## interstitial H near the interface of amorphous Al2O3 on β-Ga2O3(-201), 1.1 Å deep in the amorphous Al2O3 measured from interface #2, number of bonds: 1 to O for charge +1 e, 1 to Ga for charge -1 e
r2SCAN results
remark: one site in one model; shallow levels aren't counted
stable charge with the Fermi level at the VBM of β-Ga2O3: 1 e
stable charge with the Fermi level at the CBM of β-Ga2O3: -1 e